Simulation summary

Calculations on Ag1 F1 O4 Ru1 (C2/m) with r2SCAN shifted to the HSE06 gap yield a calculated offset of the absorption onset above the band gap of 0.04 eV, a direct absorption onset at α = 10 μm⁻¹ of 0.85 eV, a coefficient of direct absorption for 589 nm light of 24 per μm and an ideal solar cell efficiency for a 0.5 μm thick absorber with direct absorption only of 16.2 %.